DFT results

Calculations on interstitial H near the interface of HfSiO4 on Si(001) (0.2 Å into the amorphous HfSiO4 from interface 2, the lower (001) face of Si against HfSiO4, bonded to 1 O at charge +1, bonded to 1 Si at charge -1) with TASK (remark: one site in one model; shallow levels aren't counted; its depth differs with its charge) yield a stable charge state at the Si VBM of 1 e and an equilibrium charge state at EF = EC in Si of -1 e.